First-principles data

Within r²SCAN+U, with PBEsol+U's ε∞, Ag2NiMnO4 (P2/m) is found to have a maximum phonon frequency ω_max at Γ (with NAC) of 660 1/cm and a largest principal refractive index of 3.29.
orthorhombic lanthanum vanadium trioxide was studied in r²SCAN+U, with HSE06's ε∞, where its maximum phonon frequency ω_max at Γ (with NAC) equals 708 1/cm.